When vanadium at the Ti position (site 2 of 2) in Bi$_{4}$Ti$_{3}$Ca in Fmmm, #69 (1/12 substitution) is calculated with r²SCAN, the lattice parameter a is 5.918 Å, the b-axis length is 10.37 Å, the length of lattice vector c is 25.25 Å, the ⟨d$_{NN}$⟩ (dopant site, 10-fold coordination) is 2.941 Å and the atomic volume change ΔΩ/Ω$_{0}$ is -0.659 %. We ran HSE06 on an ordered Mg$_{0.2}$Cd$_{0.8}$S$_{0.6}$Se$_{0.4}$(11$\bar{2}$0) slab in R3m, #160 (film 4.2 angstroms in thickness) and found that its calculated E$_{g}$ is 3.14 eV. When Fr2NaAsBr6 in #225 is calculated with PBEsol, the formation enthalpy is -1.35 eV per atom. When a Cu$_{4}$CaP$_{2}$(001) slab in P4$_{2}$/mnm, #136 (film 3.7 angstroms in thickness) is calculated with SOGGA, the valence band maximum below the vacuum level is 3.93 eV. We ran SevenNet-0 (machine-learned potential) on an ordered In$_{0.5}$Ga$_{0.5}$BAs$_{2}$(010) slab in P1, #1 (film 9.2 angstroms in thickness) and found that its surface energy σ is 0.35 J m⁻². We ran r²SCAN on a Ta$_{5}$Ti(001) slab in P2$_{1}$/m, #11 (film 16.0 angstroms in thickness) and found that its surface energy σ is 2.84 J m⁻². We ran PBEsol on the (010) surface of ScNb2B4 in Immm (8.4 Å film) and found that its WF is 4.25 eV. We ran PBEsol+SOC on Tl2ReCl6 in Fm-3m (remark: not the ground state) and found that its magnetization M is 0.32 Bohr magnetons per atom. When a two-dimensional structure of MoSeTe in Imm2, #44 (2 monolayers) is calculated with r²SCAN+rVV10, the cleavage energy is 0.38 J m⁻². When Ir4Co in I4/m is calculated with r²SCAN, the magnetization M is 0.47 Bohr magnetons per atom. We ran PBEsol+DMFT on Ni at the Rh position in PtRhFeMg in F$\bar{4}$3m, #216 (1/8 substitution) and found that its max. long-lived d moment (PM state) is 2.942 μB and its largest instantaneous d-shell moment m$_{inst}$ is 3.063 μB. We ran HSEsol on a neutral Ba vacancy in Ba2MnReO6 in I4/mmm (30-atom cell) and found that its total spin magnetic moment of the cell is 14 μB and its maximum site-projected spin moment is 4.227 μB. We ran PBEsol on neutral antisite Al on the C sublattice (next to 6 Nb) in Al$_{2}$Nb$_{5}$TiC$_{4}$ in P$\bar{3}$m1, #164 (relative to the pure elements, supercell of 48 atoms) and found that its energy of formation is 5.61 eV. We ran r²SCAN+SOC on Ga substituting for Al in Hf3RhCu2Al3 in P31m (1 in 9) and found that its DOS near E$_{F}$ (about ±0.4 eV) is 0.574 states/eV per atom. When Ag$_{6}$SiSO$_{8}$ in I4$_{1}$/amd, #141 is calculated with M06-SX, the calculated ε(lowest unoccupied) − ε(highest occupied) is 1.257 eV. We ran r²SCAN+D3(BJ) on Sn(Al) (site 4 of 4) in trigonal WMoCuAl9 in P312 (substituted fraction x = 1/27) and found that its DOS near E$_{F}$ (about ±0.4 eV) is 0.430 states/eV per atom.